Simulation summary

According to LDA, Y2SeO6 in I-42m (-1% biaxial strain in the (110) plane) has a conduction-band effective mass of 0.69 m_0.